Simulation summary

δ′-niobium nitride in No. 194, starting from the P63/mmc structure by PBE → mean density of states in a window of roughly ±0.2 eV centred on EF 0.203 states/eV per atom, average Fermi velocity 4.499 10⁵ m/s
L12 Cu3Ag in Pm-3m, +2% biaxial strain in the (001) plane, other dimensions held by LDA → mean density of states in a window of roughly ±0.2 eV centred on EF 0.287 states/eV per atom
Ga₂NP in No. 187 by LDA (remark: doubtful) → mean density of states in a window of roughly ±0.2 eV centred on EF 0.068 states/eV per atom
RuFeBr₆, two-dimensional crystal by PBE → mean density of states in a window of roughly ±0.2 eV centred on EF 0.776 states/eV per atom, degree of spin polarisation around EF -94.50 %, largest local spin magnetic moment μ_spin 3.604 Bohr magnetons
NbCrN₂ in No. 25 by r2SCAN → mean density of states in a window of roughly ±0.2 eV centred on EF 0.454 states/eV per atom, average Fermi velocity 2.741 10⁵ m/s
Nb₂Ta₃ in No. 139, cell parameters taken from Nb₂W₃ by PBEsol → mean density of states in a window of roughly ±0.2 eV centred on EF 1.273 states/eV per atom
WVS₄ in No. 160, cell parameters taken from WMoS₄ by PBE → mean density of states in a window of roughly ±0.2 eV centred on EF 0.260 states/eV per atom, degree of spin polarisation around EF -44.62 %, largest local spin magnetic moment μ_spin 0.964 Bohr magnetons
FeCoNi₂ in No. 216, 3 GPa by PBE → mean density of states in a window of roughly ±0.2 eV centred on EF 1.121 states/eV per atom, average Fermi velocity 2.187 10⁵ m/s, degree of spin polarisation around EF -70.68 %, largest local spin magnetic moment μ_spin 2.688 Bohr magnetons
antiperovskite Fe₃GaN by PBEsol → mean density of states in a window of roughly ±0.2 eV centred on EF 0.814 states/eV per atom, degree of spin polarisation around EF -14.05 %, largest local spin magnetic moment μ_spin 1.704 Bohr magnetons
AuCu3-type ScIn₃ by PBEsol → mean density of states in a window of roughly ±0.2 eV centred on EF 0.491 states/eV per atom
Mn₂NiZn in No. 123 by r2SCAN+rVV10 → mean density of states in a window of roughly ±0.2 eV centred on EF 0.486 states/eV per atom, average Fermi velocity 5.241 10⁵ m/s, degree of spin polarisation around EF -36.65 %, largest local spin magnetic moment μ_spin 3.818 Bohr magnetons
barium monosilicide (BaSi) in No. 63, (001)-plane biaxial strain: -3% by PBE (remark: doubtful) → mean density of states in a window of roughly ±0.2 eV centred on EF 0.225 states/eV per atom, average Fermi velocity 2.752 10⁵ m/s
VSSe in No. 187 by PBE+D3(BJ) → mean density of states in a window of roughly ±0.2 eV centred on EF 0.516 states/eV per atom, degree of spin polarisation around EF -25.71 %, largest local spin magnetic moment μ_spin 0.759 Bohr magnetons
B2 ruthenium aluminide by PBE → mean density of states in a window of roughly ±0.2 eV centred on EF 0.791 states/eV per atom, average Fermi velocity 5.569 10⁵ m/s
Be5Pd in F-43m, +1% biaxial strain in the (110) plane by r2SCAN+rVV10 → mean density of states in a window of roughly ±0.2 eV centred on EF 0.146 states/eV per atom
ZrWN₂ in No. 164 by LAK → mean density of states in a window of roughly ±0.2 eV centred on EF 0.258 states/eV per atom, average Fermi velocity 3.999 10⁵ m/s